Calculated properties

1. SmNi2B2C in I4/mmm, no. 139: linear response in r2SCAN electron-phonon coupling strength 0.43
2. Sr8MnGe in P63/mmc, no. 194, (0001) surface: r²SCAN surface energy γ 0.35 J/m²
3. Cu9Be4AuSi4B2S20 in I-4, temperature: 300: r²SCAN 4ph scattering rate Γ_4ph normalised by the total rate for heat-carrying modes at room temperature (BTE with r2SCAN force constants) 14.8 %, phonon mean free path at 50% cumulative lattice thermal conductivity at room temperature (BTE, r2SCAN) 16.9 nm
4. TlCu3In6SiTe13 in P1, no. 1, (001) surface: r2SCAN+rVV10 surface energy γ 0.43 J/m²
5. RbBa2TiO4F in I4/mcm, no. 140: r²SCAN optical dielectric constant 3.31, minimum optical phonon frequency at q = 0 57 cm-1, highest Γ-point phonon frequency including LO–TO splitting 793 cm-1
6. MnB4 (manganese tetraboride) in P63/mmc, no. 194, (10-11) surface: r²SCAN surface energy γ 2.56 J/m²
7. Na3Li3Fe3(PO4)4 in I213, no. 199: r2SCAN+U calculated min. direct gap 3.21 eV
8. NaZnSb (sodium zinc antimonide) in P4/nmm, no. 129: r²SCAN density 4.80 g/cm³, E_hull (compound itself excluded from the hull) 9 meV per atom, energy of cohesion 2.11 eV per atom, total DOS at the Fermi energy 0.08 per eV per atom
9. NaCuAl2Te4 in I-4, no. 82: r2SCAN+rVV10 E_f -0.54 eV per atom
10. BeB38As38Te in P3, no. 143: HSE atomic volume 13.8 Å³/atom
11. AuZn2 in P-62m, (11-21) surface: r²SCAN surface energy γ 0.82 J/m²
12. Dy9S8F11 in C2/m, (010) surface, another cut: r2SCAN+rVV10 surface energy γ 0.71 J/m²
13. B2P2O7F2 in P-3, no. 147: r²SCAN calculated E_gap 7.90 eV
14. PbSnGeTe3 in P3m1: r2SCAN+rVV10 atomic volume 30.8 Å³/atom
15. ScNb in Pm-3m, no. 221, (210) surface: r²SCAN (remark: perhaps lowered by a distortion) surface energy γ 1.52 J/m²
16. Ti2NbCdB4 in P-6m2, no. 187: r²SCAN atomic volume 11.5 Å³/atom
17. Ca3Cr2O8 (calcium chromate(V)) in C2/c, no. 15: GGA-PBEsol atomic volume 12.3 Å³/atom
18. Ba3La2Ce3O12 in P-62m, no. 189: r²SCAN atomic volume 17.3 Å³/atom
19. Ge2Po3O10 in P-1, no. 2: HSE atomic volume 13.3 Å³/atom
20. Cr2S3 (chromium sesquisulfide) in R-3c, no. 167, temperature: 300: HSE (remark: without scattering by spins) highest principal lattice thermal conductivity at room temperature from the Peierls–Boltzmann equation with the HSE06 hybrid functional 33.20 W/(m K), average lattice thermal conductivity without isotope scattering at room temperature from the Boltzmann transport equation using HSE06 28.69 W/(m K), κph(300 K) along a from HSE06 Boltzmann transport calculations 25.26 W/(m K), b-axis lattice thermal conductivity at room temperature (HSE06, phonon BTE) 25.26 W/(m K), κL along c at room temperature (HSE06, phonon BTE) 33.20 W/(m K); vs measured: Cr2S3 (phase not stated): thermal conductivity 2.43 W/(m K)
21. BaCr2VO6 in C2/m, no. 12: r2SCAN+U magnetization M 0.00 μB/atom
22. SnSb2 in P4/mmm, (001) surface: r2SCAN+rVV10 work function Φ 4.56 eV
23. Zr2NbBeB5 in Amm2, no. 38: r²SCAN magnetization M 0.00 μB/atom
24. MgNiO2 in P4/mmm, no. 123, temperature: 300, grain: 20: Boltzmann equation in PET-OMat, on a structure that the potential relaxed and DFT didn't mean relative phonon linewidth at room temperature (BTE, machine-learning potential) 1.57 %, MLIP-BTE fraction of phonon thermal conductivity arising from intermode tunneling at room temperature 0.97 %, fraction of the scattering of heat-carrying phonons arising from four-phonon (4ph) processes at room temperature in a Boltzmann transport calculation with a machine learning interatomic potential (MLIP) 7.8 %, mean free path above which phonons carry half of the heat at room temperature (Boltzmann transport, machine-learned potential) 223.0 nm